First-principles data

At the B3LYP-D4/C-PCM with no outer waters level, [Co(C<sub>5</sub>H<sub>7</sub>O<sub>2</sub>)(H<sub>2</sub>O)<sub>4</sub>]⁺(aq) (octahedral, quartet, ligand bound by 2 carbonyl O; ligand, in any protonation state: acetylacetonate) shows a bond length from Co to the ligand's carbonyl O of 2.020 Å, a shortest bond length from Co to water of 2.151 Å and a longest bond length from Co to water of 2.185 Å.